DFT results

Compound; Case; Theory; Remark; IAO atomic charge of gallium in the electronic ground state [e]
a-HfO2/a-InGaZn4O7 stack; "Ga atom (bonded to 6 O at 1.89 to 2.29 Å; 3.3 Å from the defect's centre; 0.2 Å into the amorphous InGaZn4O7 from the interface) at an O vacancy with added NH (charge +6; 1.6 Å into the amorphous InGaZn4O7 from the interface) in a stack"; HSE06; "one small model of the interface; includes a wider rearrangement of the stack; an unsure alignment; atoms move off their sites; the passivant doesn't stay bonded at the defect"; 0.97